Calculated properties

ScSiGeTaO8 (space group I-4m2) / hybrid DFT (HSE06) / calculated width of the largest electronic gap close to EF 5.441 eV / calculated HOMO-LUMO energy gap ΔEHL 5.441 eV
MgCd2S3 (space group Cm), neutral S vacancy (site 3 of 6), 36-atom cell / LAK / calculated width of the largest electronic gap close to EF 2.697 eV / calculated HOMO-LUMO energy gap ΔEHL 2.697 eV
tetragonal Ti3Cu (space group P4/mmm, tetragonal), neutral point defect V_Ti (next to 12 Ti), cell size N_atoms = 32 / DFT (r2SCAN) (remark: doubtful: the average over energy may be far from the value at the Fermi level itself, and can even change the other way) / density of states within about 0.4 eV of the Fermi energy 1.096 states/eV per atom
orthorhombic Co5PdHfGe4 (space group Amm2, orthorhombic) / DFT (r2SCAN) / V/N 13.2 Å^3/atom
rhombohedral NaScPb2O6 (space group R3, rhombohedral), neutral point defect Sc_i, pure-element reservoirs, 30-atom supercell / DFT-PBEsol / E_form -5.85 eV
rhombohedral hafnium(IV) nitride (space group R-3m, rhombohedral), (10-11) surface plane, film thickness 14.6 Å / optB88-vdW / IP 5.41 eV
orthorhombic CdHg2SSe2 (space group Cmc21, orthorhombic) / N12 / formation energy from the elements -0.28 eV/atom
Sr2PtNSb (space group P4/mmm), In substituting for Sb, 1 in 6 / DFT-PBEsol / substitution energy E_sub 1.23 eV
monoclinic In6Ga2Bi (space group C2/m, monoclinic), (010) surface plane, film thickness 4.7 Å / DFT (LDA) / WF 4.10 eV
Fe6InGaB (space group P-6) / PBEsol+DMFT / max. long-lived d moment (PM state) 1.832 μ_B / largest unscreened (instantaneous) d-shell local moment 2.328 μ_B
Ca3Cu4Si2 (space group C2/m), neutral Si interstitial, 27-atom cell, from the pure elements / PET-OMat-S (machine-learned potential) / E_form 0.11 eV
monoclinic Nb3Mo2CrC4N2 (space group C2/m, monoclinic) / PET-OMat-S (machine-learned potential) (remark: not the ground state) / formation energy from the elements -0.26 eV/atom